Simulation summary

formula; case; functional; remark; result
amorphous indium-gallium oxide (1:2 In:Ga); "O atom (bonded to 2 In and 1 Ga; 3.30 Å from the defect) at an O vacancy (charge +2; the missing O was bonded to 2 In and 1 Ga; nearest metals Ga at 2.2 Å, In at 2.5 Å, Ga at 2.5 Å, In at 2.9 Å and In at 3.5 Å)"; r²SCAN; "not checked against measurements; a learned potential made the glass; without the cell's charged background, about 0.2 eV higher per unit of positive charge; with the core hole its sign may differ"; "initial-state O 1s core-level binding energy shift relative to the O average in the defect-free film 0.32 eV; O 1s binding energy shift without final-state effects, relative to the same atom in the absence of the defect 0.26 eV"
I* on Al-terminated NiAl(100) (* = surface-bound atom); -; optB88-vdW//rev-vdW-DF2; the same calculation in rev-vdW-DF2 missed its lab check; "surface binding energy of the adsorbate, Eb (negative if bound) -3.34 eV; formation energy relative to HI(g) and H2(g) -2.26 eV"